monoclinic MgZn₂Te₃(010) surface (space group Cc); DFT-r2SCAN (remark: on (010), next to Te and Zn); energy barrier for H₂ dissociation from the molecularly adsorbed state (r²SCAN) 1.38 eV; H₂ dissociation barrier starting from the gas-phase molecule at the r2SCAN level 1.281 eV; r2SCAN dissociative adsorption energy of H₂ (adjacent fragments) 1.15 eV; r2SCAN transition-state energy for H₂ dissociation 1.28 eV
orthorhombic HfTi₂N₃(103) surface (space group Immm); DFT-r2SCAN (remark: on (103), next to Hf and N); energy barrier for H₂ dissociation from the molecularly adsorbed state (r²SCAN) 0.63 eV; H₂ dissociation barrier starting from the gas-phase molecule at the r2SCAN level 0.5 eV; r2SCAN dissociative adsorption energy of H₂ (adjacent fragments) 0.22 eV; r2SCAN transition-state energy for H₂ dissociation 0.50 eV
4H-ZnS(112̄0) surface (space group P6₃mc); DFT-r2SCAN (remark: on (11−20), next to S and Zn); energy barrier for H₂ dissociation from the molecularly adsorbed state (r²SCAN) 1.20 eV; H₂ dissociation barrier starting from the gas-phase molecule at the r2SCAN level 1.14 eV; r2SCAN dissociative adsorption energy of H₂ (adjacent fragments) 0.94 eV; r2SCAN transition-state energy for H₂ dissociation 1.14 eV
orthorhombic BaCu₃O₄(001) surface (space group Cmmm); DFT-r2SCAN (remark: on (001), nearest to Cu and O); energy barrier for H₂ dissociation from the molecularly adsorbed state (r²SCAN) 0.94 eV; H₂ dissociation barrier starting from the gas-phase molecule at the r2SCAN level 0.86 eV; r2SCAN transition-state energy for H₂ dissociation 0.86 eV
orthorhombic V₁₁Ge₈(100) surface (space group Pnma); DFT-r2SCAN (remark: on (100), next to V); energy barrier for H₂ dissociation from the molecularly adsorbed state (r²SCAN) 0.23 eV; r2SCAN dissociative adsorption energy of H₂ (adjacent fragments) -1.32 eV; r2SCAN transition-state energy for H₂ dissociation -0.28 eV
monoclinic CuMg₂InSe₄(010) surface (space group Cm); DFT-r2SCAN (remark: on (010), next to In and Se); energy barrier for H₂ dissociation from the molecularly adsorbed state (r²SCAN) 0.84 eV; H₂ dissociation barrier starting from the gas-phase molecule at the r2SCAN level 0.697 eV; r2SCAN dissociative adsorption energy of H₂ (adjacent fragments) 0.50 eV; r2SCAN transition-state energy for H₂ dissociation 0.70 eV
cubic Ba₄As₃(100) surface (space group I4̄3d); DFT-r2SCAN (remark: on (100), nearest to As and Ba); energy barrier for H₂ dissociation from the molecularly adsorbed state (r²SCAN) 0.15 eV; H₂ dissociation barrier starting from the gas-phase molecule at the r2SCAN level 0.049 eV; r2SCAN dissociative adsorption energy of H₂ (adjacent fragments) -0.22 eV; r2SCAN transition-state energy for H₂ dissociation 0.05 eV
MgZnSe2 (space group P-4m2), (112) surface; DFT-r2SCAN (remark: on (112), next to Se and Zn); energy barrier for H₂ dissociation from the molecularly adsorbed state (r²SCAN) 1.41 eV; H₂ dissociation barrier starting from the gas-phase molecule at the r2SCAN level 1.286 eV; r2SCAN dissociative adsorption energy of H₂ (adjacent fragments) 1.24 eV; r2SCAN transition-state energy for H₂ dissociation 1.29 eV